Calculated properties

| Crystal | Space group | Case | Method | Result |
|---|---|---|---|---|
| In4P3Sb | Pmm2 | neutral phosphorus-site vacancy (site 2 of 2), simulation box of 32 atoms | DFT (r2SCAN) | average outward relaxation of the first-neighbor shell around the defect -0.201 angstrom; largest displacement of a host atom 0.481 angstrom |
| RhAsS | P213 | (0 0 1) facet, 14.4 Å thick | hybrid DFT (HSE06) | computed direct band gap 0.979 eV |